Computed values

perovskite O3TiY
functional: RPBE
density of states within about 0.4 eV of the Fermi level: 0.370 states/eV per atom
spin polarisation near the Fermi level: 84.40 %
largest spin moment on one atom: 0.842 μB
experimental value: ordered moment = 0.77 μB (powder, for Ti, low temperature, neutron diffraction)

rocksalt vanadium monocarbide in Fm-3m, #225
functional: PW91
density of states within about 0.4 eV of the Fermi level: 0.573 states/eV per atom

ordered PtGe0.5Si0.5 in Pmc2_1, #26, at a (001) biaxial strain of +1%, indices referred to the ordered structure's axes
functional: PBE
density of states within about 0.4 eV of the Fermi level: 0.260 states/eV per atom

AgAlTe2 (silver aluminium telluride) in R-3m, #166, Sb replacing Te (Sb_Te), 1 of 14 replaced
functional: r²SCAN
density of states within about 0.4 eV of the Fermi level: 0.326 states/eV per atom